Formula & System & Functional & Remark & Solute binding energy relative to a substitutional site in bulk Ir, negative if bound [eV] \\
\hline
Cl at the Ir(111)/TiN(111) coincidence interface with Ti-terminated TiN & solute on an Ir site, 0.4 Å from the interface, 1.02 nm²/solute, 16:13 matched surface cells, rotated 13.9°, TiN strained by 0.8%/0.8% & r2SCAN meta-GGA & not checked against measurements; an idealized interface, with no sites tried inside the TiN & -1.33 \\